Calculated properties

HSE06 gives monoclinic In3GaAl4Sb8 in Pm, No. 6 a calculated widest DOS gap near the Fermi level E_F of 0.946 eV and a calculated energy of the lowest unoccupied state relative to the highest occupied state of 0.946 eV.
optB88-vdW predicts that Ge_In (site 1 of 2) in rhombohedral In3Te4 in R-3m, No. 166 (sublattice concentration 1/12) (remark: doubtful: it includes the strain energy of another functional's geometry) has an energy of substitution of 0.68 eV.
r²SCAN+SOC gives trigonal Hf2Zr3N4 (10-11) in P-3m1, No. 164 (film thickness 5.4 Å) an electron work function of 3.34 eV.
r²SCAN+SOC predicts that As_Te in tetragonal Ba2GeTe2F2 in P-4m2, No. 115 (sublattice concentration 1/8) (remark: doubtful: it includes the strain energy of another functional's geometry) has an energy of substitution of 1.20 eV.